Compound, Symmetry, Case, Functional, Remark, Result
PdSnS4, P2/m, "two-dimensional (2D) nanosheet, 1 monolayer", r2SCAN, -, electron affinity 5.5 eV
NbW2(100) surface, Cmmm, thickness t = 8.0 Å, r2SCAN+rVV10, -, work function 4.2 eV
KLiPdCl6(11-20) surface, P312, thickness t = 9.4 Å, r2SCAN, -, mean distance to the nearest neighbour 2.386 Å; distance between the film's outermost nuclei 8.108 Å; shortest distance between two atoms 2.268 Å
Ta2Rh2In, -, "(001) film, about 8 Å thick (on the ordered crystal's own axes), with V for the outermost Ta", rVV10, -, magnetic moment 0.9 μB/atom
Mn(111) surface, Pm-3n, thickness t = 4.1 Å, r2SCAN, -, density of states within about 0.2 eV of the Fermi level 0.623 states/eV per atom; spin polarisation near the Fermi level -46.87 %; largest spin moment on one atom 4.236 μB
Hg2Zn3Te5, R3m, "(11-20) surface, 8.8 Å film", HSEsol, -, electron affinity 3.7 eV
Y2ZrO5, C2/c, "nitrogen on the oxygen site (site 3 of 3), 1 in every 20 substituted", MACE-MPA-0 (machine-learned potential), -, substitution energy 4.7 eV
VCr3Ru4, Im-3m, -, PBEsol, -, density 9.855 g/cm³; mean distance to the nearest neighbour 2.557 Å; lattice constant a 5.906 Å; mean distance from V to its 8 nearest neighbours 2.557 Å; mean distance from Cr to its 8 nearest neighbours 2.557 Å
ZrTiPd, P4/mmm, "(101) surface, 12.2 Å film", HSE06, doubtful: it includes the strain energy of another functional's geometry, surface energy 2.0 J/m2
AuCu2Sn3, P6_3/mmc, "neutral gold vacancy, supercell size: 36 atoms, reference: pure elements", HSE06, doubtful: it includes the strain energy of another functional's geometry, formation energy 0.9 eV
La5GeSe4, I4/m, "neutral germanium-on-selenium antisite defect, supercell size: 30 atoms, reference: pure elements", rev-vdW-DF2, doubtful: it includes the strain energy of another functional's geometry, formation energy 2.0 eV
RbKBrI, P4/mmm, "neutral rubidium vacancy, supercell size: 32 atoms, reference: pure elements", AM05, doubtful: it includes the strain energy of another functional's geometry, formation energy 4.7 eV